Computed values

1. BiAlTe3 (P21/m), (010) surface, 8.3 Å film: DFT (r2SCAN) ionization potential 5.35 eV
2. LuScS2Br2 (Pmm2), sheet, 2 layers: MS-B86bl (remark: doubtful) ionization potential 6.81 eV
3. CaMnF6(010) surface (#12), t_film = 8.6 Å: r2SCAN+rVV10 ionization potential 7.84 eV
4. CuBiSF2(100) surface (#63), t_film = 5.8 Å: DFT (PBEsol) ionization potential 6.10 eV
5. delafossite ScAgO2(11-20) surface, t_film = 9.6 Å: optB88-vdW ionization potential 5.12 eV
6. Pb2SSe(001) surface (#141), t_film = 9.0 Å: DFT (PBEsol) ionization potential 4.36 eV
7. KNaPH (P3m1), (11-20) surface, 12.4 Å film: r2SCAN+D3(BJ)-ATM ionization potential 2.89 eV
8. Sn2SSe3 (#2), 2D slab, 2L: optB88-vdW ionization potential 6.31 eV
9. Li2TeCl6 (#162), 2D slab, 3L: r2SCAN+D3(BJ)-ATM ionization potential 7.46 eV
10. Tl2HgGeTe4(100) surface (#121), t_film = 4.2 Å: HISS ionization potential 5.59 eV
11. Si2Te2I (#2), 2D slab, 1 layer thick: PBEsol+D3(BJ) ionization potential 4.56 eV
12. Rb5Au3O2 (Pbam), (100) surface, 14.6 Å film: DFT (r2SCAN) ionization potential 2.65 eV